First-principles data

With DFT-LDA, we obtain for hexagonal PuH₃ in P6₃/mmc (remark: not the ground state) a density of states within about 0.4 eV of the Fermi level of 1.392 states/eV per atom, a spin polarisation near the Fermi level of 95.60 % and a largest spin moment on one atom of 3.882 μB.
With PET-OMat-S (machine-learned potential), we obtain for trigonal GaMnMoC in P-3m1 a lowest optical phonon at the zone centre (negative if imaginary) of 77.71 cm⁻¹.
With vdW-DF-cx, we obtain for a sheet of WTe2 in P-6m2 (3 layers) (remark: doubtful) an ionization potential of 4.73 eV.
Calculations on monoclinic GaIn₂Sb₃ in C2/m with HSE06 hybrid DFT yield a volume of 26.5 Å³ per atom.
Calculations on Sn(Ga) in rhombohedral Al₂GaBAs₄ in R3m (site fraction 1/4) with mBEEF (remark: doubtful) yield a substitution energy of 1.97 eV.
Calculations on V(Ag)⁰ in tetragonal AuAgRb₂H₆ in I4/mmm (periodic cell with 40 atoms) with DFT-LDA yield a net spin moment of the cell of 1.003 μB and a largest spin moment on one atom of 0.121 μB.
With r²SCAN+rVV10, we obtain for the (100) surface of Hf4Fe in I4/m (11.5 Å film) a calculated band gap of 0.00 eV.
With HSE06 hybrid DFT, we obtain for the (10-10) face of trigonal Au₂NiSc₃ in P-3m1 (film thickness 12.1 Å) a calculated band gap of 0.00 eV.
Calculations on the (11-20) surface of Cu2Al in P-3m1 (8.2 Å film) with MS-B86bl yield a calculated band gap of 0.00 eV.
Calculations on Geᵢ⁰ in monoclinic Al₂MgGeN₄ in Pm (32-atom supercell, referenced to the pure elements) with DFT (PBEsol) yield a formation energy of 7.57 eV.
With r²SCAN+SOC, we obtain for the (10-10) face of hexagonal TiHfSi in P-62m (film thickness 6.0 Å) a surface energy of 2.58 J/m².
Calculations on B(Si) in monoclinic SiSSe in C2/m (site fraction 1/12) with r²SCAN+D3(BJ) yield a lattice constant a of 11.37 Å, a lattice constant b of 5.639 Å, a lattice constant c of 5.544 Å, a mean distance from the doped site to its 4 nearest neighbours of 2.003 Å and a change in volume per atom of -1.708 %.